crystal	space group	lab value	theory	remark	formation energy [eV per atom]
TaWMo2S8	P3m1	-	optB88-vdW	doubtful: it includes the strain energy of another functional's geometry	-1.09
NbBiCl	P3m1, No. 156	-	rev-vdW-DF2	-	-0.48
3R-MoS2	-	MoS2 (P63/mmc): formation enthalpy = -275.4 kJ/mol (298 K)	PBE+D3(BJ)	-	-1.01
CaZn2As2	P-3m1, No. 164	-	PBEsol	doubtful: it includes the strain energy of another functional's geometry	-0.64
PdSeTe	Pca2_1, No. 29	-	PET-OMAD-S (machine-learned potential)	-	-0.30
ordered AlP0.25Sb0.75	I-42m, No. 121	-	PBEsol	-	-0.20
Sn3SiO8	Immm	-	MACE-MPA-0+D3(BJ) (machine-learned potential)	-	-2.10
AlIn3GaP3As2	Pm, No. 6	-	MS2	doubtful: it includes the strain energy of another functional's geometry	-0.32
CrTaO4	Cmmm, No. 65	-	PBE	-	-2.46
Ti4CN3	P4/mmm, No. 123	-	WC	doubtful: it includes the strain energy of another functional's geometry	-1.88
NiCuAl	Cm	-	r2SCAN	doubtful: it includes the strain energy of another functional's geometry	-0.26
ordered Sn0.25Si0.75	Fmm2, No. 42	-	PBE	-	0.22